Calculated properties

Within DFT-PBEsol, In3NAs2 (P3m1) (-1% biaxial strain in the (10-10) plane) is found to have a N(E) within ~0.2 eV of E_F of 0.126 states/eV per atom, a strain energy of 1.560 meV atom⁻¹ and a mean in-plane normal stress in the tension-positive convention of -1.075 GPa.

Pt2AuZn (Pmm2, no. 25) (in the Pt2CuZn lattice) was studied in DFT-PBEsol, where its N(E) within ~0.2 eV of E_F equals 0.422 states/eV per atom, its Fermi velocity averaged over the Fermi surface equals 6.100 10⁵ m/s, its orientationally averaged unscreened plasma frequency equals 6.042 eV and its directionally averaged resistivity–mean free path product equals 10.10 10⁻¹⁶ Ω m².

Within DFT (LDA), Ti3Zn2Ga (P4/mmm) is found to have a N(E) within ~0.2 eV of E_F of 0.929 states/eV per atom.

Co2Ir (P-6m2, no. 187) was studied in DFT-r2SCAN (remark: not the ground state), where its N(E) within ~0.2 eV of E_F equals 0.817 states/eV per atom, its spin polarization near E_F equals -41.93 % and its largest single-site spin moment (m_max) equals 2.090 μB.